DFT results

With r2SCAN molecular dynamics, we obtain for one impact of a neutral 15 eV Ar atom on initially bare Si(100), with buckled dimers (p(2×2)), after adding 13.5 F per nm² (incident along the normal, aimed at a point 0.1 Å from the highest atom, which is F, on a line that passes 0.10 Å from F 1.0 Å above the top and 1.01 Å from Si 0.2 Å below the top, slab at 0 K) (remark: the total energy wasn't well conserved; one trajectory, not a mean) a peak recoil kinetic energy of any single Si atom in the slab of 1.52 eV and a peak recoil kinetic energy of any single F atom in the slab of 9.78 eV.